DFT results

Mg4Zn3O7 [R-3m, No. 166], ordering with R-3m symmetry, 43% of pairs unlike | rigid-ion Morse (force field) | lowest Γ-point phonon frequency excluding acoustic modes (imaginary reported as negative) 78.59 cm⁻¹